First-principles data

formula & system & theory & remark & peak energy of the proposed reaction pathway with respect to the adsorbed reactant [eV] \\
\hline
decomposition of SiH$_{3}$CH$_{3}$* to SiH$_{2}$CH$_{3}$* + H* over silicon-terminated tetragonal WSi$_{2}$(112) with preadsorbed tungsten (18.5 atoms/nm²) & cell cross-section 1.24 nm^2 & r2SCAN+rVV10//rev-vdW-DF2 & the same calculation in rev-vdW-DF2 missed its lab check on clean surfaces' barriers; an adsorbed state may be short-lived; it may split as it lands; the barrier may be far too high, as the path may not begin at the reactant's lowest pose; the layer is metastable; the barrier may be far too high, as the top wasn't joined to the reactant; no saddle, as the path falls straight to the products & 0.54 \\
reaction AlH(EtCp)* → AlH* + (EtCp)* on Al-terminated NiAl(100) & - & r2SCAN+rVV10//rev-vdW-DF2 & the same calculation in rev-vdW-DF2 missed its lab check; an adsorbate's ring lies on the surface, and has nearly left its metal; the barrier may be far too high, as the path may not begin at the reactant's lowest pose; no saddle, as the path falls straight to the products & 0.60 \\
reaction Sc(acac)3* → Sc(acac)2* + acac* on Al/Sc-terminated Al3Sc(111) precovered with 2.5 CH3CH(CH2)CH3 per nm² & 2.03 nm² cell, acac: acetylacetonate & RPBE//rev-vdW-DF2 & the layer rearranges into a higher form than its reference, and a lower one may exist; no saddle, and the path may rise further; the reactant is unbound in this method, so this means little & 1.76 \\
reaction Al(CH3CH(CH2)CH3)3* → Al(CH3CH(CH2)CH3)2* + CH3CH(CH2)CH3* on Al-terminated θ-CuAl2(001) precovered with 1.1 iPr-amd per nm² & 1.83 nm² cell, iPr-amd: N,N'-diisopropylacetamidinate & optB88-vdW//rev-vdW-DF2 & the same calculation in rev-vdW-DF2 missed its lab check on clean surfaces' barriers; an adsorbed state may be short-lived; the layer rearranges into a higher form than its reference, and a lower one may exist; the barrier may be far too high, as the top wasn't joined to the reactant; no saddle, as the path falls straight to the products & 0.64 \\